Simulation summary

r²SCAN on HSE06 geometries gives the point defect Ag_Ga in cubic GaAs (charge -1, spin 1/2, about C1 symmetry, nucleus: Ag with 4 As at 2.51 to 2.55 Å, part of the defect, 2.55 Å from the atom with the most spin) (remark: transition-metal guests' couplings missed their lab check; sensitive to the k-mesh; the orbital term is left out, and may be large) a Fermi contact term a for ¹⁰⁷Ag of 22.0 MHz and a (A_∥ − A_iso)/2 for ¹⁰⁷Ag of -10.3 MHz.